Task: estimate the r2SCAN meta-GGA result for P_Si at the C core of the 90° Shockley partial dislocation in C1 Si1 in F-43m (Burgers vector 1/6⟨112⟩, line along ⟨110⟩, glide plane (111), core structure: glide set, with the double-period reconstruction, one defect per 12.3 Å of line) (remark: this method missed its lab check in Si).
Answer: dislocation binding energy for a Fermi level 0.52 eV above the valence band maximum, positive if attractive 0.29 eV and dislocation binding energy for a Fermi level 1.72 eV above the valence band maximum, positive if attractive 0.29 eV